Calculated properties

GaAuSe2 in C2, on the lattice of AuInSe2 by DFT-HSE06 → calculated smallest direct gap 1.286 eV
Ca2Ta2O7 in Fd-3m by LAK → calculated band gap 2.79 eV
Ti4IrPd in P4/mmm by PET-OMat-S (machine-learned potential) (remark: without LO-TO splitting) → highest zone-center phonon 336 cm⁻¹
Nb2TaSi2 in P4/mbm by DFT-r2SCAN → formation energy -0.69 eV per atom
KNO3 in R32 by DFT-HSE06 → formation energy -0.99 eV per atom; vs expt.: KNO3 (Pnma): formation enthalpy -493 kJ/mol (298 K)
beta-Mo2HfO8 by DFT-r2SCAN → longest distance from Hf to its first shell of neighbours 2.292 Å
SnCdPAs in Cc by DFT (LDA) → volume 26.0 Å³ per atom
InZn2Ti3 in P4/mmm by DFT-PBEsol → elastic constant C33 166.0 GPa, elastic constant C44 95.59 GPa, Poisson's ratio (Hill average) 0.294, longitudinal speed of sound in a polycrystal 5.355 km/s, transverse speed of sound in a polycrystal 2.893 km/s, elastic Debye temperature 381.2 K
CdNiC2O6 in R-3, +1% biaxial strain in the (0001) plane by r2SCAN+rVV10 → volume 10.1 Å³ per atom
Mg4RbP2As in P4/mmm by DFT-PBEsol → long-wavelength refractive index (mean over directions) 2.638
CaKI2Br in P1, +3% biaxial strain in the (001) plane by DFT-PBEsol → energy relative to the unstrained cell 5.412 meV/atom, mean in-plane stress, positive in tension 0.708 GPa
Nb4Ti2Mo3 in P-3m1 by MACE-MPA-0 (machine-learned potential) (remark: without LO-TO splitting) → highest zone-center phonon 251 cm⁻¹
S in C2221, +1.5% biaxial strain in the (001) plane by PET-OMAD-S+D3(BJ) (machine-learned potential) → energy relative to the unstrained cell 0.977 meV/atom, mean in-plane stress, positive in tension 0.486 GPa
ZrHfY2N2O4 in C2, on the lattice of La2HfZrN2O4 by DFT-PBEsol (remark: without LO-TO splitting) → highest zone-center phonon 764 cm⁻¹
ZnLiSbO4 in I-4 by AM05 → calculated smallest direct gap 2.104 eV
AlB2-type NbB2 in P6/mmm by DFT-PBEsol → density of states within about 0.2 eV of the Fermi level 0.341 states/eV per atom, mean Fermi velocity 8.240 10⁵ m/s, shear modulus (Hill average) 222.1 GPa, Young's modulus (Hill average) 535.4 GPa, elastic constant C11 626.2 GPa, elastic constant C12 117.4 GPa; vs expt.: Young's modulus 637.43 GPa (293 K)
CaZnHf2O6 in Imm2 by DFT-r2SCAN → density 7.595 g/cm³, mean distance to the nearest neighbour 2.062 Å, lattice constant a 5.756 Å, lattice constant b 7.828 Å, lattice constant c 5.419 Å, mean distance from the Zn site to its 5 nearest neighbours 2.150 Å
Sn8PtIn3 in Pm-3m by DFT-HSE06 → formation energy 0.01 eV per atom
In2PSb in R3m, at 6 GPa by v2-sregTM → density of states within about 0.2 eV of the Fermi level 0.026 states/eV per atom
AgGaSiSe4 in I-4, on the lattice of AgInSiSe4 by DFT-HSE06 → calculated band gap 2.46 eV; vs expt.: unstrained AgGaSiSe4 (orthorhombic): band gap 2.63 eV
Ba2Zn2SiAl in P-6m2 by PBEsol+D3 → density of states within about 0.2 eV of the Fermi level 0.599 states/eV per atom
YSbO3 in R3m, at 1.5 GPa by SG4 → calculated band gap 3.38 eV
Ta2CSn in R-3m by DFT-r2SCAN → resistivity times mean free path, ρλ (in the basal plane) 9.969 10⁻¹⁶ Ω m², resistivity times mean free path, ρλ (along c) 8.151 10⁻¹⁶ Ω m²
InRb2KCl6 in R-3 by DFT-PBEsol → elastic constant C33 20.31 GPa, elastic constant C44 3.73 GPa, Poisson's ratio (Hill average) 0.392, longitudinal speed of sound in a polycrystal 2.715 km/s, transverse speed of sound in a polycrystal 1.144 km/s, elastic Debye temperature 122.3 K